DFT results

## wurtzite aluminum nitride (P6$_{3}$mc), Ir substituting for Al, charge -2, spin 1, about C3v symmetry, nucleus: Al with 4 N at 1.84 to 1.92 Å, 2.76 Å from the atom with the most spin, mean of 3 alike
DD-PBE0 on HSE06 geometries results
remark: the isotropic part lacks core polarization
isotropic ²⁷Al hyperfine coupling a: -0.86 MHz
axial ²⁷Al hyperfine coupling b (A∥ = a + 2b): 0.61 MHz

## theta-alumina, Si substituting for Al, charge 0, spin 1/2, on the Al site with 4 O at a mean 1.77 Å, about C1 symmetry, nucleus: Al with 6 O at 1.86 to 2.00 Å, 3.29 Å from the atom with the most spin
PBEsol on HSE06 geometries results
remark: this charge is never the stable one; the isotropic part lacks core polarization
isotropic ²⁷Al hyperfine coupling a: 62.0 MHz
axial ²⁷Al hyperfine coupling b (A∥ = a + 2b): 2.03 MHz